We ran ωB97X-D3(BJ) on the TS of the protolysis SiH2IOCH3(g) + CH3OH(g) → SiH2(OCH3)2(g) + HI(g) (along the singlet reaction coordinate) and found that its magnitude of the imaginary frequency is 107 cm-1 and its total Hirshfeld charge on the first reactant's atoms is -0.28 e.

We ran r²SCAN+rVV10 on the Cu_i defect in Al2SbAs (P-4m2) (atomically ordered alloy) and found that its Bader charge of the Cu atom (defect charge +1) is -0.09 e.